Simulation summary

NbRu2Al [P4/mmm], (110) surface, 6.5 Å film by MS2 (remark: doubtful: it includes the strain energy of another functional's geometry) → surface energy 2.63 J/m^2